Computed values

HSE06 hybrid DFT predicts that Hg2Mo2O7 (P-1) has a calculated smallest direct gap of 3.03 eV and a calculated electronic band gap Eg with SOC included of 3.04 eV.
r2SCAN meta-GGA gives LuRuSi3 (P2/m) a modulus of rigidity (G) of 67 GPa and a Young's modulus of 171 GPa.